First-principles data

Y11PaTa3MoO28 in P2 by r2SCAN => maximum local moment m_max 1.58 μB, net magnetization 0.00 T, magnetic energy difference ΔE = E_other − E_FM (lowest-energy other order) -1 meV per magnetic atom
Na23AgC12N24 in Cm by r2SCAN => rigidity modulus 23 GPa
Mo16RuZn6LiO56(010) slab in P1 by r2SCAN (remark: may be polar) => γ_surf 0.2 J/m^2
Zr15Hf4N20(0001) slab in P-3m1 by r2SCAN => γ_surf 0.2 J/m^2